Simulation summary

1. polar o-Hf0.5Zr0.5O2 co-doped with cation-site Y (6.25%) and anion-site F (3.12%), fully relaxed (zero stress), one Hf15Zr15Y2O62F2 SQS realization, single ferroelectric domain, Voigt axes 1 ∥ long lattice vector and 3 ∥ P counted from fluorite: PBEsol (remark: not checked against measurements) elastic stiffness constant C11 365 GPa, elastic stiffness constant C22 375 GPa, elastic stiffness constant C33 368 GPa, elastic stiffness constant C23 127 GPa, elastic stiffness constant C13 113 GPa, elastic stiffness constant C12 146 GPa
2. clean Co(0001) surface, surface Co atom (bonded to H and 9 Co; level with the adsorbate-free surface's top heavy atom; one of 2 alike) beside reacted PhSH (split into C6H5S (on Co) and H (on Co)), θ = 1.19 nm⁻²: RPBE ΔSCF on r2SCAN+rVV10 geometries (remark: its lab check passed, but had no case like this; its calibration, in a metal, may not carry over; other products may be lower; about the mean of a spin-split line) binding energy E_b of the cobalt 2p3/2 level with respect to the Fermi energy after calibration to one experimental line 778.20 eV
3. the reaction AlH(Cp)* → AlH* + (Cp)* on Al-terminated γ-TiAl(110): rev-vdW-DF2 (remark: this method puts whole depositions too far uphill) energy of reaction with all species adsorbed separately 0.25 eV
4. Cl-covered m-HfO2(-111) (terminal: 2.3 nm⁻², bridging: 6.9 nm⁻²), bis(ethylcyclopentadienyl)ruthenium adsorbed, surface cell area 1.31 nm²: transition-state theory on optB88-vdW//r2SCAN+rVV10 (remark: not checked against measurements; includes the strain of a crowded layer) Arrhenius E_des for intact molecular desorption at 250 °C 0.76 eV, log10 k_des (k_des in s⁻¹) for desorption of the intact molecule at 150 °C 8.3, log10 k_des (k_des in s⁻¹) for desorption of the intact molecule at 250 °C 10.1, log10 k_des (k_des in s⁻¹) for desorption of the intact molecule at 350 °C 11.2, log10 k_des (k_des in s⁻¹) for desorption of the intact molecule at 450 °C 12.1